Simulation summary

surface reaction Mo(CH2CHCH2)_ads → Mo(CH2CHCH)_ads + H_ads on single-crystal Mo(110); rev-vdW-DF2 (remark: this method puts whole depositions too far uphill); reaction energy at infinite separation of the adsorbed species: -0.23 eV
the reaction COOH* → CO* + OH* on Ru(0001); rev-vdW-DF2 (remark: not checked against measurements); reaction energy at infinite separation of the adsorbed species: -0.81 eV
Ir(PF3)3(ads) → Ir(PF3)2(ads) + PF3(ads) on Ir(111); optB88-vdW//rev-vdW-DF2 (remark: this method puts whole depositions too far uphill); reaction energy at infinite separation of the adsorbed species: -0.25 eV
loss of one H atom from adsorbed CH3OH to the Rh(111) surface, leaving CH2OH* and H*, at a chlorine precoverage of 7.0 atoms per nm², A = 1.01 nm²; rev-vdW-DF2 (remark: not checked against measurements); reaction energy at infinite separation of the adsorbed species: 0.47 eV
amorphous SiO2 with 4.1×10¹⁴ OH/cm², reaction O-H* + HfCp(NMe2)3 → O-Hf(C5H5)(NMe2)2* + HNMe2 (HfCp(NMe2)3 = (cyclopentadienyl)tris(dimethylamido)hafnium) at a full inhibitor layer of (dimethylamino)trimethylsilane (bound by SiMe3(NMe2) + H* → SiC3H9* + C2H7N; 2.8 per nm²), supercell area of 1.45 nm²; rev-vdW-DF2//r2SCAN+rVV10 (remark: not checked against measurements; one patch of a glass that a learned potential made; the slab has a lower form); overall reaction energy, separated reactants to separated products: 0.87 eV
CH3NCH(ads) → CH3N(ads) + CH(ads) on Al3Ta(110) with Al termination; rev-vdW-DF2 (remark: not checked against measurements); reaction energy at infinite separation of the adsorbed species: -0.66 eV
the reaction CH2CH* + O* → C2H2* + OH* on W(110); rev-vdW-DF2 (remark: not checked against measurements); reaction energy at infinite separation of the adsorbed species: -0.02 eV
amorphous Al2O3 with 7.2×10¹⁴ OH/cm², reaction C2H5S* + H2 → EtSH + H* at a full inhibitor layer of ethanethiol (bound by EtSH + OH* → C2H5S* + H2O; 4.5 per nm²), supercell area of 1.11 nm²; rev-vdW-DF2//r2SCAN+rVV10 (remark: r2SCAN+rVV10 missed its lab check on layers' densities and losses; one patch of a glass that a learned potential made; the slab has a lower form); ΔE, separated reactants → adsorbed products: 0.61 eV; overall reaction energy, separated reactants to separated products: 1.29 eV; byproduct desorption energy, E_des: 0.68 eV